Mo6Al7 (R-3m) (+1% uniaxial strain along [0001]) was studied in r²SCAN, where its density of states within about 0.4 eV of the Fermi level equals 0.541 states/eV per atom, its energy relative to the unstrained cell equals 1.502 meV/atom and its uniaxial stress, positive in tension equals 3.343 GPa.

Co3 Cu1 S4 Se4 (C2/m) was studied in HSE, where its density of states within about 0.4 eV of the Fermi level equals 0.226 states/eV per atom.